{"formula": "amorphous InGaZnO₄ cooled from the melt at 3 K/ps", "case": "In atom (bonded to 5 O; 3.67 Å from the defect) at interstitial H (charge +1; as a hydroxyl; nearest metals Zn at 2.4 Å, Zn at 2.5 Å, In at 2.6 Å, In at 2.8 Å and Ga at 3.3 Å)", "xc": "LAK on r2SCAN geometries", "remark": "such values missed their lab check, which had only other elements; a learned potential made the glass", "C_Q(¹¹⁵In) [MHz]": 214}